- single Ir atom on unsupported 1H-phase WS2 monolayer with a W vacancy and three of the S atoms bonded to it also missing, cut from the upper face: HSE06+rVV10 on r2SCAN+rVV10 geometries (remark: the same calculation in r2SCAN+rVV10 missed its lab check) binding energy at the most stable site, relative to the free atom (positive = bound) 8.16 eV, most favorable site energy, adatom on the perfect sheet as reference -5.47 eV